Calculated properties

Q: What does r2SCAN give for CoIr₅Ga₆ (space group Cmmm, orthorhombic)?
A: The heat of formation is -0.40 eV/atom.